Formula, Symmetry, Case, Theory, Remark, Result
H₄NiO₂I₂, Pmna, under an applied pressure of 2.5 GPa, TASK, doubtful, refractive index n (λ = 193 nm) 2.190
intermetallic Ir₂HgGa, Pm-3m, -, r²SCAN, -, refractive index n (λ = 193 nm) 2.485
silver tin antimonide Ag₃Sn₂Sb, P4/mmm, -, TM, -, refractive index n (λ = 193 nm) 0.699; Im(ñ) at 193 nm 1.861
rubidium potassium copper phosphide Rb₂KCu₃P₂, R-3m, -, GGA-PBEsol, -, refractive index n (λ = 193 nm) 1.310; Im(ñ) at 193 nm 1.456; long-wavelength refractive index n∞ averaged over polarisation directions 2.652
MgHg₅SeTe₅, P3m1, under uniaxial strain of -2.25% in the [1-100] direction, GGA-PBEsol, -, refractive index n (λ = 193 nm) 1.319; Im(ñ) at 193 nm 2.120
HfGeO₄ (hafnium germanate), Cmmm, "(100) biaxial strain, ε = -3.6%", GGA-PBEsol, doubtful: two programs disagree under PBEsol, refractive index n (λ = 193 nm) 2.674
Ta₈SeS₃, I4mm, under an applied pressure of 12 GPa, r²SCAN+rVV10, doubtful, refractive index n (λ = 193 nm) 2.342
mercury lead selenide HgPbSe, P4/nmm, -, GGA-PBEsol, -, refractive index n (λ = 193 nm) 0.763
SnC₆Si, Amm2, -, rev-vdW-DF2, -, refractive index n (λ = 193 nm) 1.218; Im(ñ) at 193 nm 1.064
AgRbK2Cl4, P2/m, -, GGA-PBEsol, -, refractive index n (λ = 193 nm) 2.184; Im(ñ) at 193 nm 0.579; long-wavelength refractive index n∞ averaged over polarisation directions 1.657
cesium indium fluoride Cs₃InF₆, I4/mmm, -, GGA-PBEsol, doubtful: two programs disagree under PBEsol, refractive index n (λ = 193 nm) 1.848
In₃B₃N₄As₂, Amm2, constrained to the Ga₃B₃N₄As₂ lattice, r²SCAN+D3(BJ), -, refractive index n (λ = 193 nm) 2.236; Im(ñ) at 193 nm 1.889